{"compound": "tetragonal Pd4W", "space_group": "I4/m, no. 87", "method": "r2SCAN meta-GGA", "electronic DOS in a window of about ±0.2 eV centered on the Fermi energy [states/eV per atom]": 0.701}
{"compound": "LiMoOsIn", "space_group": "F-43m", "method": "WC", "mean atomic volume [Å^3/atom]": 15.2}
{"compound": "tetragonal Nb2NiSi2", "space_group": "P4/mbm, no. 127", "method": "r2SCAN+rVV10", "mean atomic volume [Å^3/atom]": 14.2}
{"compound": "orthorhombic Br2Cl2Cs2Pt", "space_group": "Pmm2, no. 25", "system": "biaxially strained by -3% in the (001) plane", "method": "vdW-DF3-opt2", "E_strain [meV/atom]": 6.328, "average of the two in-plane principal stresses (tension taken as positive) [GPa]": -0.878}